Calculated properties

1. N_O near the a-Al$_{2}$O$_{3}$/a-InGaZn$_{4}$O$_{7}$ interface, at a depth of 1.0 Å in amorphous InGaZn$_{4}$O$_{7}$ from interface 1, with 1 Al, 2 Ga and 1 Zn nearest neighbors: DFT-r2SCAN (remark: one site in one model; shallow levels aren't counted; includes a wider rearrangement of the stack) equilibrium trap charge state with E$_{F}$ at E$_{v}$ of a-InGaZn$_{4}$O$_{7}$ 3 e, equilibrium defect charge in the n-type limit, E$_{F}$ = E$_{C}$ of amorphous InGaZn$_{4}$O$_{7}$ -1 e